When the gas-phase protolysis Pt(CH3)2CpCl + HCl → Pt(CH3)CpCl2 + CH4 is calculated with ωB97X-D3(BJ), the r_Pt–Cl (new bond in product 1) is 2.31 Å, the Mayer bond order of the new Pt-Cl bond in the first product is 0.81, the net atomic charge of Pt in the first product by Hirshfeld partitioning is 0.51 e, the distance between the newly bonded H and C atoms in the second product is 1.10 Å and the Mayer bond order of the new H-C bond in the second product is 1.00.